crystal  space group  system  functional  remark  electron effective mass [m_e]
Ag8SiGe3S12  P1, no. 1  -  r²SCAN  -  0.23
potassium mercury aluminum sulfide KHg2AlS4  I222, no. 23  -  GGA-PBEsol  -  0.27
Bi5SbSe3Te6  Cm, no. 8  -  SCAN+rVV10  -  0.11
MgBeSi2AsP3  P1, no. 1  -  GGA-PBEsol  -  0.42
AlOCl  Pca21  sheet, 1 layer  rVV10  -  0.50
Pb3ZnSTe3  Amm2, no. 38  -  r²SCAN  -  0.24
SrCaY4O8  Amm2  -  GGA-PBEsol  -  0.75
Sb6S4Te5  Cm, no. 8  -  mBEEF  doubtful: the result may have an error that comes from the set-up or the analysis  0.20
thallium zirconium selenide Tl2ZrSe3  P2_1/m, no. 11  -  r²SCAN  -  0.82
Zr2TiS3Se3  Cm  -  OFR2  doubtful: the gap is so narrow that the bands may be inverted  0.65
francium copper oxide FrCuO2  Cmcm, no. 63  -  GGA-PBEsol  doubtful  1.54
RbK2H2F  I4/mmm, no. 139  -  DFT-LDA  -  0.86
cadmium mercury zinc telluride CdHg3ZnTe5  Imm2, no. 44  -  HLE16  -  0.05
Y6C3Br4Cl2  P-1, no. 2  -  r²SCAN+D3(BJ)  doubtful  0.55
Cs2CdGeS2O2  C2  -  HSE  -  0.36
magnesium zirconium titanium oxide Mg4ZrTiO8  P-1, no. 2  -  GGA-PBEsol  doubtful  3.05
barium strontium lead telluride Ba7SrPb2Te10  Amm2, no. 38  -  r²SCAN  -  0.21
Ga4Se3S  C2/m, no. 12  2D sheet, 2 ML  r²SCAN-L  -  0.22
In2TeSe  P63mc  sheet, 2 layers  r²SCAN+D3(BJ)  -  0.17
rubidium lithium chromium bromide Rb2LiCrBr6  P-3m1, no. 164  -  DFT-LDA  -  1.39
lithium tin bromide LiSnBr3  Cmc2_1, no. 36  -  vdW-DF2  -  0.90
yttrium indium tin bromide YInSnBr6  P312, no. 149  -  DFT-LDA  -  1.01
ScHOSe  P2_1/m, no. 11  -  BEEF-vdW  -  1.21
lithium scandium indium telluride Li4ScIn3Te8  C2/m, no. 12  -  r²SCAN  -  0.16